{"formula": "adsorbate-free Mo(110) against model SiOCH (methylated a-SiO₂, 2.8 Si-bound CH₃ and 1.4 OH per square nanometre)", "case": "initial uptake of bis(ethylcyclopentadienyl)ruthenium with no inhibitor, precursor at 10 Pa", "xc": "transition-state theory on optB88-vdW//r2SCAN+rVV10 (no better than guessing on published processes)", "remark": "r2SCAN+rVV10 missed its lab check on sticking probabilities; first steps on ideal surfaces, not a film's selectivity; one patch of a glass that a learned potential made; the limits are for a further step that takes 1 s or no time; the slab may have a lower form; this approach missed its lab check on selectivity; uptake on Mo(110) may be too high; uptake on SiOCH may be too high", "lower limit of log10 of the uptake rate on Mo(110) over that on SiOCH (150 °C)": 14.4, "upper limit of log10 of the uptake rate on Mo(110) over that on SiOCH (150 °C)": 18.1}